Simulation summary

| compound | space group | method | mean electron effective mass [electron masses] |
|---|---|---|---|
| SrGaPO | P3m1 | DFT-r2SCAN | 0.30 |
| Be₂Cd₄SeTe₅ | P3m1 | DFT-PBEsol | 0.10 |
| ordered Cs₀.₅K₀.₅Br | Fm3̄m | DFT (LDA) | 0.29 |
| BeCdGe₂P₄ | I4̄ | DFT-HSE06 | 0.27 |
| GaGeP | P3m1 | optPBE-vdW | 0.05 |
| MgHg₄SSe₄ | R3m | DFT-HSE06 | 0.04 |
| Cd₈S₆TeSe | Pm | DFT-PBEsol | 0.10 |
| MgCd₃S₂Te₂ | P3m1 | HSE12s | 0.17 |
| ReSSe | F4̄3m | DFT-PBEsol | 0.42 |
| AgCuHgSiS₄ | I4̄ | DFT-HSE06 | 0.21 |
| CsGeF₃ | R3c | optB88-vdW | 0.81 |
| SrMgSe4 | I222 | DFT-PBEsol | 0.32 |
| Ag2HgSiS2Se2 | Fmm2 | DFT-r2SCAN | 0.13 |
| Li₂Ba₂SbBi | P6̄m2 | optB88-vdW | 0.31 |
| KSbTe₂ | R3m | OFR2 | 0.16 |
| MnNi2O6 | P-31m | r²SCAN+rVV10 | 1.10 |